Computed values

crystal	functional	remark	enthalpy change at 298 K from the separated reactants to the singlet activated complex of step 2 of 2 [kJ/mol]
gas-phase ligand exchange between WF6 and TiCl4 to form WClF5 and TiCl3F	PW6B95-D3(BJ)//ωB97X-D3(BJ)	not checked against measurements	51.3